First-principles data

gaseous SnCl2(PMe3) (name: dichloro(trimethylphosphine)tin) was studied in ωB97M-V without VV10//ωB97X-D3(BJ), where its dipole moment μ equals 6.62 D.

a single gas-phase pair of neutral S and Mo atoms (sign convention: + for a positive Mo end, state: lowest found) was studied in scalar-relativistic r²SCAN, where its dipole moment function μ(R) at R = 0.5 Å equals -2.69 D, its dipole moment function μ(R) at R = 0.6 Å equals -0.48 D, its dipole moment function μ(R) at R = 0.7 Å equals 2.71 D, its dipole moment function μ(R) at R = 0.8 Å equals 2.75 D, its dipole moment function μ(R) at R = 0.9 Å equals 1.39 D and its dipole moment function μ(R) at R = 1 Å equals 1.12 D.